When the point defect Ag_O in iridium oxide [No. 136] is calculated with PBEsol on r2SCAN geometries (remark: not checked against measurements), the E_sol(Ag) vs. bulk Ag and O2 is 6.84 eV.
We ran DFT-r2SCAN on the point defect Ir_i in titanium monosilicide [No. 62] (remark: not checked against measurements) and found that its dissolution energy of Ir, referenced to bulk Ir is 3.05 eV.
We ran RPBE on r2SCAN geometries on the point defect Ir_i in ruthenium monosilicide [No. 221] (remark: not checked against measurements; it pushes an atom of Ru off its site) and found that its dissolution energy of Ir, referenced to bulk Ir is 6.88 eV.
We ran DFT-r2SCAN on Sn interstitial in hydrogenated amorphous silicon (a-Si:H, 10 at.% H) (charge +2, Fermi level at mid-gap, mean over cells' lowest sites) (remark: not checked against measurements; a learned potential made the glass; the glass settled further in some cells) and found that its heat of solution relative to bulk Sn is 1.01 eV and its solution energy (atomic Sn reference) is -2.12 eV.
We ran optB86b-vdW on r2SCAN geometries on the point defect Ca_Si in nickel disilicide [No. 225] (rich limits set by the pure elements or spontaneous vacancies, ignoring other compounds) (remark: not checked against measurements) and found that its Ca impurity formation energy in the Ni-rich limit, referenced to bulk Ca is 0.42 eV and its Ca impurity formation energy in the Si-rich limit, referenced to bulk Ca is 0.91 eV.
When the point defect Be_Al in titanium trialuminide [No. 139] (the lowest of the inequivalent sites, rich limits set by the pure elements or spontaneous vacancies, ignoring other compounds) is calculated with RPBE on r2SCAN geometries (remark: not checked against measurements), the Be impurity formation energy in the Ti-rich limit, referenced to bulk Be is 0.40 eV and the Be impurity formation energy in the Al-rich limit, referenced to bulk Be is 0.92 eV.
We ran PBEsol on r2SCAN geometries on an Al atom dissolved interstitially in amorphous GeSe (charge +1, Fermi level at mid-gap, mean over cells' lowest sites) (remark: not checked against measurements; a learned potential made the glass) and found that its heat of solution relative to bulk Al is -0.92 eV and its solution energy (atomic Al reference) is -4.73 eV.
When F trapped at a vacancy of N in MoN [Pnma] (F next to 6 Mo and 2 N, including the vacancy's formation, F taken from F2 gas, removed N referred to the pure element) is calculated with r2SCAN+rVV10 on rescaled r2SCAN geometries (remark: not checked against measurements; the defect's cell may have distorted, which slightly raises its energy), the solution energy without ZPE correction is 0.04 eV and the zero-point-corrected dissolution energy (zero-point term from r²SCAN) is 0.07 eV.
We ran RPBE on r2SCAN geometries on the point defect K_Al in rhodium aluminide [No. 221] (rich limits set by the pure elements or spontaneous vacancies, ignoring other compounds) (remark: not checked against measurements) and found that its K impurity formation energy in the Rh-rich limit, referenced to bulk K is 3.69 eV and its K impurity formation energy in the Al-rich limit, referenced to bulk K is 5.27 eV.
We ran RPBE on r2SCAN geometries on Nb on Si's site in Ni3Si [Pm-3m] (remark: not checked against measurements) and found that its heat of solution of niobium (references: bulk Nb and bulk Si) is 0.92 eV.
When an In atom dissolved interstitially in amorphous Ga2O3 (charge +1, Fermi level at mid-gap, mean over cells' lowest sites) is calculated with DFT-r2SCAN (remark: not checked against measurements; a learned potential made the glass; charge or spin leaves the guest in some cells), the heat of solution relative to bulk In is -1.16 eV and the solution energy (atomic In reference) is -3.56 eV.
We ran DFT-r2SCAN on the point defect Fe_Ni in dinickel silicide [No. 62] (the lowest of the inequivalent sites) (remark: not checked against measurements) and found that its heat of solution of iron (references: bulk Fe and bulk Ni) is 0.64 eV.
When Pd on C's site in TaC [Fm-3m] (rich limits set by the pure elements or spontaneous vacancies, ignoring other compounds) is calculated with PBEsol on r2SCAN geometries (remark: not checked against measurements), the Pd impurity formation energy in the Ta-rich limit, referenced to bulk Pd is 3.47 eV and the Pd impurity formation energy in the C-rich limit, referenced to bulk Pd is 3.90 eV.
When the point defect Cd_i in Ti2AlC [No. 194] is calculated with PBEsol on r2SCAN geometries (remark: not checked against measurements; it pushes an atom of Al off its site), the dissolution energy of Cd, referenced to bulk Cd is 1.52 eV.
We ran PBEsol on r2SCAN geometries on the point defect Ca_V in vanadium aluminum carbide [No. 194] (remark: not checked against measurements) and found that its heat of solution of calcium (references: bulk Ca and bulk V) is 3.49 eV.
When an Zn atom dissolved interstitially in amorphous Hf41Si11N48 (relaxed from the largest voids, mean over sites) is calculated with PBEsol on r2SCAN geometries (remark: not checked against measurements; a learned potential made the glass), the heat of solution relative to bulk Zn is 0.58 eV.